{"formula": "HfSiO4", "sg": "F-43m", "case": "(110) surface, 5.8 Å film", "xc": "GGA-PBE", "remark": "doubtful: it includes the strain energy of another functional's geometry", "E_surf [J/m2]": 1.51}
{"formula": "NaLuO2(001) surface", "sg": "I4_1/amd, no. 141", "case": "5.0 Å slab", "xc": "PW91", "remark": "doubtful: it includes the strain energy of another functional's geometry", "E_surf [J/m2]": 0.80}
{"formula": "HfGeO4", "sg": "Cmmm", "case": "(100) surface, 16.5 Å film", "xc": "PW91", "remark": "doubtful: it includes the strain energy of another functional's geometry", "E_surf [J/m2]": 0.86}
{"formula": "SiSe2(110) surface", "sg": "I-42d, no. 122", "case": "6.0 Å slab", "xc": "PBE+D3", "remark": "doubtful: it includes the strain energy of another functional's geometry", "E_surf [J/m2]": 0.61}
{"formula": "YInN2(110) surface", "sg": "P4/mmm, no. 123", "case": "9.6 Å slab", "xc": "GGA-PBEsol", "remark": "doubtful: it includes the strain energy of another functional's geometry", "E_surf [J/m2]": 0.96}
{"formula": "GaAlN2(010) surface", "sg": "Cm, no. 8", "case": "7.9 Å slab", "xc": "PET-OMAD-S (machine-learned potential)", "E_surf [J/m2]": 2.09}
{"formula": "tetragonal CsO2(001) surface", "sg": "I4/mmm, no. 139", "case": "17.9 Å slab", "xc": "PBE+D3(BJ)", "remark": "doubtful: it includes the strain energy of another functional's geometry", "E_surf [J/m2]": 0.18}
{"formula": "marcasite-type CuSe2(010) surface", "case": "15.6 Å slab", "xc": "GGA-PBE", "E_surf [J/m2]": 0.15}
{"formula": "MoGeSi(100) surface", "sg": "Pmn2_1, no. 31", "case": "6.8 Å slab", "xc": "GGA-PBE", "E_surf [J/m2]": 1.94}
{"formula": "CaBi2(001) surface", "sg": "Cmcm, no. 63", "case": "11.3 Å slab", "xc": "GGA-PBEsol", "E_surf [J/m2]": 0.64}
{"formula": "vaesite (NiS2)", "case": "(110) surface, 3.9 Å slab", "xc": "PET-OMat-S (machine-learned potential)", "E_surf [J/m2]": 0.52}
{"formula": "ZnGeN2(11-20) surface", "sg": "R3m, no. 160", "case": "9.5 Å slab", "xc": "MACE-MPA-0+D3(BJ) (machine-learned potential)", "E_surf [J/m2]": 1.38}